| Formula | Case | Theory | Remark | ΔEB(Si 2p) relative to the same atom in the defect-free system [eV] |
|---|---|---|---|---|
| HfO2/SiO2 (IL)/Si(001) | Si atom (bonded to 3 O at 1.66 to 1.84 Å and 1 Hf at 2.80 Å; 1.3 Å from the defect's centre; 0.7 Å into the amorphous SiO2 from the SiO2/HfO2 interface nearest the channel's upper face) at an O vacancy (charge 0; 0.1 Å into the amorphous HfO2 from the SiO2/HfO2 interface nearest the channel's upper face) in a stack | r2SCAN ΔSCF on HSE06 geometries | atoms' shifts narrowly missed their lab check; one small model of the interface; includes a wider rearrangement of the stack; atoms move off their sites; a final state kept from drawing electrons into an empty level; the frozen core made Si's shifts 12% too large in test molecules | -0.94 |